zinc-blende CdS (F-43m), tungsten-on-cadmium substitution, 1 of 16 replaced by DFT-r2SCAN -> unit cell dimension a 5.866 Å, mean distance between the dopant and its 4 nearest neighbours 2.330 Å, relative change in volume per atom -0.870 %
BaCa3Pd (P63/mmc), (10-10) surface, 14.1 Å film by optB88-vdW -> mean density of states in a window of roughly ±0.2 eV centred on E$_{F}$ 0.824 states/eV per atom